Task: estimate the HSE06 result for the Li-La pair (Liᵢ–La_Hf) in baddeleyite-type hafnium dioxide (charge +1, spin 1/2, about C1 symmetry, nucleus: Hf with 7 O at 2.01 to 2.21 Å, 2.21 Å from the atom with the most spin) (remark: the isotropic part lacks core polarization).
Answer: ¹⁷⁷Hf A-tensor eigenvalue of smallest magnitude -9.27 MHz, principal component of A(¹⁷⁷Hf) with the second-largest magnitude -9.40 MHz and largest-magnitude principal value of the ¹⁷⁷Hf hyperfine tensor -10.6 MHz